First-principles data

We ran r²SCAN on cubic NiCuTe [F-43m, #216] (at 15 GPa) and found that its computed band gap Eg is 0.00 eV.
When rhombohedral Ga3Al2P2Bi3 [R3m, #160] is calculated with HSE12s+SOC, the computed band gap Eg is 0.00 eV.
We ran r²SCAN on rhombohedral BaCrF6 [R-3m, #166] ((0001) plane strained biaxially by -1%) (remark: doubtful: the run may have ended in a false, metastable or unconverged electronic or spin state) and found that its computed band gap Eg is 0.00 eV.
When tetragonal CaAgYZn [P4mm, #99] is calculated with HSE06, the computed band gap Eg is 0.00 eV.
When Ba2Sr2Ti2Te7Se [P1] (at 2 GPa) is calculated with r²SCAN, the computed band gap Eg is 1.25 eV.
We ran PBEsol on trigonal B2Al4N5As [P3m1, #156] and found that its computed band gap Eg is 0.00 eV.
We ran optB88-vdW on Hf3MoGa2 [P2/m] and found that its computed band gap Eg is 0.00 eV.
We ran HSE06 on NbMo2CN2 [Amm2] and found that its computed band gap Eg is 0.00 eV.
When trigonal BSe [P-3m1, #164] is calculated with HSE06, the computed band gap Eg is 2.76 eV.
When tetragonal LiYS2 [I41/amd, #141] ((001) plane strained biaxially by +0.8%) is calculated with LDA, the computed band gap Eg is 1.68 eV.
When tetragonal SiS2 ((110) plane strained biaxially by +1.6%) is calculated with M06, the computed band gap Eg is 5.06 eV.
When rhombohedral MgCN2 [R-3m, #166] is calculated with M05-2X, the computed band gap Eg is 7.94 eV.
We ran r2SCAN+SOC on tetragonal Zn3Sc2Os [P4/mmm, #123] (in the Mg3Sc2Os lattice) and found that its computed band gap Eg is 0.00 eV.
When cubic Au7Rh [Fm-3m, #225] (in the Ir7Rh lattice) is calculated with HSE06, the computed band gap Eg is 0.00 eV.
When orthorhombic Al4CO4 [Cmc21, #36] ((001) plane strained biaxially by -0.5%) is calculated with HSE06, the computed band gap Eg is 5.21 eV.
When tetragonal LaScP [I4/mmm, #139] is calculated with M06-SX, the computed band gap Eg is 0.00 eV.